DFT results

Task: estimate the DFT-PBEsol result for a (110) slab of gallium(III) nitride (GaN) (about 8 Å thick, with Sc for the outermost Ga).
Answer: ionization potential (IP) 3.10 eV

Q: What does DFT-HSE06 give for the (010) surface plane of Pb4 S1 Se1 Te2 in Cm (4.4 Å film)?
A: The ionization potential (IP) is 4.97 eV.

Q: What does DFT-PBEsol give for the (001) surface plane of Cu2 S1 Se1 Te1 Zr1 in C2/m (14.0 Å film)?
A: The ionization potential (IP) is 4.16 eV.

Q: What does DFT-HSE06 give for the (100) surface plane of As4 Be1 Sn2 Zn1 in I4̄2m (14.4 Å film)?
A: The ionization potential (IP) is 4.56 eV.